DFT-HSE06 predicts that an extra oxygen atom in an interstitial position near the SiO2/SiC(11-20) boundary (4H polytype) (7.4 Å deep in the 4H-SiC at interface 2, +2 charge state bonded to 1 C + 2 Si, -2 charge state bonded to 4 Si) (remark: one site in one model; this method missed its lab check) has an effective correlation energy U for defect charge q = +1 of 0.55 eV and an effective correlation energy U for defect charge q = 0 of 3.26 eV.